{"formula": "HfO2 on (001) silicon", "case": "O atom (bonded to 2 Si at 1.72 to 1.77 Å and 1 Hf at 2.49 Å; 2.3 Å from the defect's centre; 0.6 Å into the amorphous HfO2 from the interface) at an O vacancy (charge 0; 1.0 Å into the amorphous HfO2 from the interface) in a stack", "xc": "PBEsol ΔSCF on HSE06 geometries", "remark": "atoms' shifts narrowly missed their lab check; one small model of the interface", "oxygen 1s binding energy minus its average over the interior of the amorphous HfO2 lacking the defect [eV]": 1.13, "O 1s ΔBE (initial-state part, ref. mean BE inside a-HfO2 without the defect) [eV]": 1.32, "final-state contribution to the O 1s core-level shift relative to the mean line inside defect-free amorphous HfO2 [eV]": -0.19}
{"formula": "Si4O5N2 on Si(001)", "case": "O atom (bonded to 2 Si at 1.61 to 1.64 Å with an angle of 147°; 2.4 Å from the defect's centre; 0.6 Å into the amorphous Si4O5N2 from the interface) at a regular Si-Si bond with added F (charge 0; spin moment 1 μB; 0.9 Å into the Si from the interface) in a stack", "xc": "PBEsol ΔSCF on HSE06 geometries", "remark": "atoms' shifts narrowly missed their lab check; one small model of the interface; the mean of any spin-split line; a bond of the stack has broken", "O 1s core-level shift (CLS) referenced to the same atom in the defect-free cell [eV]": -0.03}
{"formula": "InGaZnO4 in the amorphous phase", "case": "O atom (of a hydroxyl; neighbours Ga at 1.91 Å (which has 4 O), Ga at 2.12 Å (5 O); H at 0.967 Å; 0.97 Å from the defect) at interstitial H (charge -1; as a hydroxyl; nearest metals Ga at 2.6 Å, Ga at 2.7 Å, In at 2.9 Å, Ga at 3.0 Å and Ga at 3.4 Å)", "xc": "HSE06 ΔSCF on r2SCAN geometries", "remark": "a learned potential made the glass; metals trap two of the electrons, and in HSE06 such forms are almost never as stable as charge +1; includes a lasting rearrangement of the glass; without the cell's charged background, about 0.2 eV higher per unit of positive charge", "O 1s core-level shift (CLS) from the mean O binding energy in the pristine film [eV]": 1.34}
{"formula": "a-ZrO2/a-Al2O3 stack", "case": "O atom (bonded to 3 Al at 1.80 to 1.95 Å and 1 Zr at 2.49 Å; 2.2 Å from the defect's centre; 1.8 Å into the amorphous Al2O3 from the interface) at an O vacancy (charge 0; 3.0 Å into the amorphous Al2O3 from the interface) in a stack", "xc": "r2SCAN ΔSCF on HSE06 geometries", "remark": "atoms' shifts narrowly missed their lab check; one small model of the interface", "O 1s core-level shift (CLS) referenced to the same atom in the defect-free cell [eV]": 0.04}